Simulation summary

GGA-PBE gives B6LiS3 (space group R-3) a crystallographic density Dx of 2.39 g cm⁻³ and a crystal binding energy relative to isolated atoms of 5.23 eV/atom.

GGA-PBE gives HfTiSi (hafnium titanium silicide) (space group I4/mmm) a crystallographic density Dx of 8.17 g cm⁻³, a crystal binding energy relative to isolated atoms of 6.14 eV/atom and an electronic density of states at the Fermi level N(EF) of 0.92 per eV per atom.

r2SCAN+U predicts that HMoO2 (space group Cmc2_1) has a crystallographic density Dx of 5.04 g cm⁻³ and an energy above the lowest-energy combination of other phases of 11 meV atom⁻¹.

r²SCAN predicts that RbSn3As3 (space group Cmc21) has a crystallographic density Dx of 4.87 g cm⁻³, an energy above the lowest-energy combination of other phases of -55 meV atom⁻¹ and a crystal binding energy relative to isolated atoms of 3.05 eV/atom.

r²SCAN predicts that KLaS2 (potassium lanthanum sulfide) (space group R-3m) has a crystallographic density Dx of 3.45 g cm⁻³, an energy above the lowest-energy combination of other phases of -127 meV atom⁻¹ and a crystal binding energy relative to isolated atoms of 4.87 eV/atom.

r2SCAN+rVV10 predicts that LaVS3 (space group Pnma) has a crystallographic density Dx of 4.83 g cm⁻³, an energy above the lowest-energy combination of other phases of -10 meV atom⁻¹ and a crystal binding energy relative to isolated atoms of 5.59 eV/atom.

GGA-PBE gives Na2BeCl4 (sodium beryllium chloride) (space group P2_1/m) a crystallographic density Dx of 1.93 g cm⁻³ and a crystal binding energy relative to isolated atoms of 3.34 eV/atom.

GGA-PBE predicts that KH (space group Fm-3m) has a crystallographic density Dx of 1.44 g cm⁻³, an energy above the lowest-energy combination of other phases of -201 meV atom⁻¹ and a crystal binding energy relative to isolated atoms of 1.77 eV/atom. Experimentally, it has a density of 1.43 g/cm³ (B1) and a cohesive energy of 1.89 eV per atom.